[r²SCAN] Zn2Ba2Te3F2 (space group #119): D_calc = 5.59 g cm⁻³, decomposition energy ΔEd (compound minus competing phases) = 2 meV atom⁻¹, cohesive energy (E_coh) = 3.85 eV per atom
[r²SCAN] Ra3FeO5 (space group I4/mcm): D_calc = 8.03 g cm⁻³, decomposition energy ΔEd (compound minus competing phases) = 12 meV atom⁻¹, cohesive energy (E_coh) = 4.96 eV per atom
[r²SCAN] HgNa2O2 (space group #139): D_calc = 6.06 g cm⁻³, cohesive energy (E_coh) = 2.87 eV per atom
[r²SCAN] γ′-AlNi3 (space group #221): D_calc = 7.69 g cm⁻³, decomposition energy ΔEd (compound minus competing phases) = -39 meV atom⁻¹, cohesive energy (E_coh) = 4.81 eV per atom, DOS at EF = 0.51 per eV per atom [expt.: density 7.5 g/cm³, cohesive energy 4.62 eV per atom (L1_2)]